Calculated properties

formula & space group & system & functional & remark & effective mass of electrons [m_e] \\
\hline
C$_{11}$H$_{15}$AgCl$_2$N$_2$O$_2$ & P1 & - & r2SCAN+D3(BJ)-ATM & doubtful & 6.03 \\
K2HgSnSe4 & I-42m & - & PBEsol & doubtful & 0.22 \\
C$_6$H$_{11}$NSe$_5$ & P1 & - & rVV10 & doubtful & 1.78 \\
α-cristobalite GeO$_2$ & P4$_1$2$_1$2 & sheared by +1.2% between the [100] and [001] axes & r²SCAN & - & 0.44 \\
beta-CuCNS & R3m & - & HSE06 & - & 0.51 \\
BSe & R-3m & at 1 GPa & PBEsol+D3 & - & 0.33 \\
InSc$_3$STe$_5$ & Cm & - & r2SCAN+rVV10 & - & 0.41 \\
HgN2 & C2/m & - & PBEsol & - & 0.16 \\
Ga$_2$Al$_4$Sb$_5$As & Cm & - & r2SCAN+D3(BJ) & - & 0.20 \\
C$_{15}$H$_7$Cl$_2$N$_4$O$_2$ & P2$_1$/c & - & LDA & - & 1.08 \\
KNbS$_2$ & P-6m2 & - & vdW-DF-C09 & - & 0.84 \\
Na$_3$VTe$_4$ & P-43m & in the unit cell of Ag$_3$VTe$_4$ & r2SCAN+SOC & - & 1.61 \\
SbCl5 & P63/mmc & - & vdW-DF-cx & - & 0.56 \\
Cu$_2$HfTe$_3$ & Imm2 & - & HSE06 & - & 0.63 \\
Sr$_2$Pd$_2$TeSeO$_{12}$ & C2 & - & PBEsol & - & 2.17 \\
TlPbI2Br & Pmmm & at 1.5 GPa & GLLB-SC & - & 0.59 \\
Ge$_2$Sn$_3$ZnO$_6$ & P4mm & - & r²SCAN & - & 0.39 \\
Hf$_3$SiO$_8$ & I-42m & - & vdW-DF2 & doubtful & 1.75 \\
Ba3Sr2PbO6 & C2 & - & PBEsol & - & 0.66 \\
C$_{24}$H$_{16}$S$_2$ & P2$_1$/c & under 1.5 GPa & r2SCAN+D3(BJ)-ATM & - & 1.98 \\
Sc$_2$GaF$_9$ & P-3m1 & uniaxial strain ∥ [0001]: -2.4% & PBEsol & doubtful: two programs disagree under PBEsol & 4.05 \\
C$_6$H$_4$ClNO & P2$_1$ & under 0.5 GPa & r2SCAN+D4 & - & 5.44 \\
ZrMnO4 & P21/c & - & r²SCAN & doubtful & 0.66 \\
BaPbF$_6$ & R-3 & - & HSE06 & - & 0.77 \\
ZrSnSe$_2$S$_2$ & P-4 & under 3 GPa & LDA & - & 0.61 \\
CsRb$_2$Ag$_3$As$_2$ & R-3m & biaxial ε$_∥$ = -4.5%, (0001) plane & HSE06 & - & 0.28 \\
K$_3$Rb$_3$H$_4$Br$_2$ & C2 & - & HSE06 & - & 0.62 \\
YBrClI & P-1 & - & r²SCAN & doubtful & 1.48 \\
AlBNP & C2/m & under 5 GPa & MN15-L & - & 0.51 \\
AcCd$_2$BiO$_6$ & R3 & biaxial ε$_∥$ = -3.6%, (0001) plane & MGGAC & - & 0.31 \\
Sb2SeS2 & - & sheet, +3% biaxial strain in its plane & PBEsol+D3(BJ) & - & 0.24 \\
CsNaTlBi & R3m & - & PBEsol & - & 0.32 \\